Simulation summary

r2SCAN+rVV10 run on bare tungsten(110), reaction Zr(NMe2)4 → C8H23N4Zr* + H* (by C-H scission; Zr(NMe2)4 = tetrakis(dimethylamido)zirconium) at a full inhibitor layer of bis(dimethylamino)dimethylsilane (bound by SiMe2(NMe2)2 → SiC4H12N* + C2H6N*; 1.3 per nm²), less one molecule per cell,, 1.48 nm² of surface per supercell finished: Bader charge of the reacting W atom at the transition state = 0.22 e, Bader charge of the reacting C atom at the transition state = 0.11 e, Bader charge of the reacting H atom at the transition state = -0.18 e